Al3In3AsSb5 [Pmm2, No. 25], neutral Sb-site vacancy (site 1 of 5), 24-site supercell, all Δμ = 0 relative to the elemental phases
functional: r2SCAN
ΔEf: 3.02 eV

SrLaGaO4 [Imm2], neutral Ga-on-Sr antisite, under -1.5% of biaxial strain in the (100) plane, 35-atom cell, from the pure elements
functional: PBEsol
ΔEf: 4.71 eV

TiZrHfN3 [P3m1, No. 156], neutral N-site vacancy (next to 3 Ti and 3 Zr), 24-site supercell, all Δμ = 0 relative to the elemental phases
functional: PBEsol
ΔEf: 3.24 eV

Ge7C [P3m1, No. 156], neutral Ge-site vacancy (site 3 of 7), 32-atom supercell, C-rich conditions
functional: PET-OMat-S (machine-learned potential)
ΔEf: 2.20 eV